Calculated properties

With r²SCAN, we obtain for tetragonal Ca<sub>2</sub>TiPt<sub>3</sub>Ge<sub>4</sub> in P-4m2, No. 115 an ω<sub>p</sub> of 3.58 eV, a Fermi-surface rms average of v<sub>F</sub> of 4.79 ×10⁵ m/s, a bulk resistivity × electron mean free path of 19.3 ×10⁻¹⁶ Ω m², a lowest free-carrier plasma energy of 1.83 eV, an ω<sub>p</sub>,max of 4.19 eV and a product of resistivity and electron mean free path along the most favourable axis of 14.4 ×10⁻¹⁶ Ω m².
With r²SCAN, we obtain for Hf4GaAl in P4/mcc an ω<sub>p</sub> of 3.63 eV, a Fermi-surface rms average of v<sub>F</sub> of 3.35 ×10⁵ m/s, a bulk resistivity × electron mean free path of 13.6 ×10⁻¹⁶ Ω m², a lowest free-carrier plasma energy of 2.95 eV, an ω<sub>p</sub>,max of 4.70 eV and a product of resistivity and electron mean free path along the most favourable axis of 8.76 ×10⁻¹⁶ Ω m².